First-principles data

HSE06 (partly with r²SCAN force constants) + T-matrix and Boltzmann transport run on 4H-carborundum (P6₃mc, No. 186), Rh_{Si} defect, 4H polytype, hexagonal (h) Si site, charge +1, no free-carrier scattering, 1e20 defects/cm³ (remark: the same calculation in r2SCAN missed its lab check on dopants that give free carriers; from a small supercell, whose images affect the defect strongly) finished: average inverse relaxation time for phonon-defect scattering at 2 THz (mass term only) = 0.63 ns⁻¹, average inverse relaxation time for phonon-defect scattering at 3 THz (mass term only) = 4.5 ns⁻¹, average inverse relaxation time for phonon-defect scattering at 4 THz (mass term only) = 26 ns⁻¹, average inverse relaxation time for phonon-defect scattering at 6 THz (mass term only) = 360 ns⁻¹, average inverse relaxation time for phonon-defect scattering at 8 THz (mass term only) = 88 ns⁻¹, average inverse relaxation time for phonon-defect scattering at 12 THz (mass term only) = 64 ns⁻¹